Computed values

[r²SCAN on r²SCAN+rVV10 geometries] porous organosilicate glass (SiCOH) with a CH3:Si ratio of 2:3 (Si₂₇C₁₈O₄₅H₅₄ model), reaction Si-O + HF → Si-F + H-O of one molecule with one Si-O bond, for one representative 1.62 Å Si–O bond, attacked Si coordinated by 3 O and 1 C, leaving O by 2 Si, Si–O–Si angle 139° (remark: not checked against measurements; the glass is a bond-switching model): E(pre-reaction complex) − E(empty glass) − E(free molecule) = -0.41 eV